* a-Si₃N₄ slab terminated by NH₂ (4.3 nm⁻²) and NH (4.3 nm⁻²), reaction C5H7O2* + H* → Hacac at a full inhibitor layer of acetylacetone (enol) (bound by Hacac + NH2* → C5H7O2* + NH3; 3.4 per nm²), lateral cell area: 1.16 nm²: ωB97M-V//r²SCAN+rVV10 (remark: r2SCAN+rVV10 missed its lab check on layers' densities and losses; its edge-sharing tetrahedra may be unusually reactive; one patch of a glass that a learned potential made; the product isn't quite the equation's; the slab has a lower form) energy change of reaction, with the gaseous product released from the surface 4.01 eV